{"formula": "Mg2CdZnSe4", "sg": "Amm2, no. 38", "xc": "r²SCAN+rVV10", "hole mass (harmonic mean over directions) [m_e]": 0.461}
{"formula": "RbScF2BrCl", "sg": "I4/mmm, no. 139", "xc": "HSE06", "hole mass (harmonic mean over directions) [m_e]": 1.585, "shear modulus (Hill average) [GPa]": 20.68, "Young's modulus (Hill average) [GPa]": 53.12, "highest zone-centre vibration of the computed cell [cm⁻¹]": 555.2, "energy of mixing from RbScF2Cl2 and RbScF2Br2 in the P4/mmm structure [meV/atom]": 4.652, "Poisson's ratio (Hill average)": 0.284}
{"formula": "K4SSe", "sg": "R-3m, no. 166", "xc": "PBEsol", "remark": "doubtful", "hole mass (harmonic mean over directions) [m_e]": 2.962}
{"formula": "Pb4O2F2IBr", "sg": "Cmm2", "xc": "MS1", "hole mass (harmonic mean over directions) [m_e]": 1.427, "energy of mixing from Pb2OFI and Pb2OFBr in the Cmme structure [meV/atom]": 3.041}
{"formula": "TiSi3C4", "sg": "Pmm2, no. 25", "xc": "r²SCAN+D3(BJ)-ATM", "hole mass (harmonic mean over directions) [m_e]": 1.018}
{"formula": "CaPdH6", "sg": "R-3m", "xc": "PBEsol+SOC", "hole mass (harmonic mean over directions) [m_e]": 0.308, "shear modulus (Hill average) [GPa]": 29.24, "Young's modulus (Hill average) [GPa]": 71.74, "elastic constant C11 [GPa]": 89.55, "elastic constant C12 [GPa]": 23.01}
{"formula": "Cs2KMoBr3F3", "sg": "Fmm2", "xc": "r2SCAN", "remark": "doubtful", "hole mass (harmonic mean over directions) [m_e]": 6.346}
{"formula": "InAl2PAs2", "sg": "Cm", "xc": "MN15-L", "remark": "doubtful", "hole mass (harmonic mean over directions) [m_e]": 0.313}